DFT results

Y₂Rh₅GeB₂ (space group P4/mbm) by DFT-r2SCAN -> per-atom electron population of the occupied Y(4d) states 2.0, yttrium 4d band centre (filled states only, Fermi level at zero) -3.45 eV, per-atom electron population of the occupied Rh(4d) states 8.3, rhodium 4d band centre (filled states only, Fermi level at zero) -3.12 eV, per-atom electron population of the occupied Ge(4s) states 1.4, germanium 4s band centre (filled states only, Fermi level at zero) -9.52 eV